Simulation summary

compound & case & functional & remark & transition level above valence band of monoclinic HfO2 (+2/0) [eV] \\
\hline
Si on Hf's site near the interface of monoclinic HfO2(001) on amorphous SiO2 & 5.8 Å into the monoclinic HfO2 from interface 1, at a site bonded to 7 O & HISS & one site in one model; includes a wider rearrangement of the stack; involves a charge at which the stack's own anions bond to each other; the same calculation in HSE06 missed its lab check & 1.60 \\